Computed values

HSE06 gives Ni substituting for Pd in PdAl (space group P213) (1 in 16) a ΔE$_{sub}$ of 1.0 eV.

r2SCAN predicts that Pd substituting for Rh (Pd$_\text{Rh}$) in AgRhF$_4$ (space group P2$_1$/c) (1 in 4) has a net spin magnetisation per cell of 1 Bohr magnetons and a maximum site-projected spin moment of 0.759 Bohr magnetons.

HISS+SOC predicts that double perovskite Ca$_2$ScSbO$_6$ (0 1 0) (11.3 Å film) (remark: doubtful: it includes the strain energy of another functional's geometry) has a surface energy of 1.6 J/m^2.

HISS predicts that the (1 0 0) face of cobalt digermanide (CoGe$_2$) (space group C2/m) (14.4 Å film) has a calculated energy gap of 0.0 eV. Experiment gives bulk CoGe2 (phase not stated) a band gap of 0 eV (metallic, no gap).

r²SCAN+SOC predicts that W substituting for Hf (W$_\text{Hf}$) (6-fold site) in Hf$_3$Co$_4$Ge$_4$ (space group C2/m) (1 in 9) has a density of states within about 0.4 eV of the Fermi energy of 0.610 states/eV per atom.

r²SCAN+rVV10 predicts that SnSSe (space group C2/c) (remark: doubtful: it includes the strain energy of another functional's geometry) has a formation enthalpy of -0.5 eV atom⁻¹.

PET-OMat-S (machine-learned potential) gives La$_3$RhIn$_3$Sn$_2$ (space group P$\bar{6}$2m) a K$_0$ of 60 GPa.

HSE06 predicts that ordered Sr$_{0.25}$Ca$_{1.75}$Ni (space group P1) has a calculated energy gap of 0.0 eV.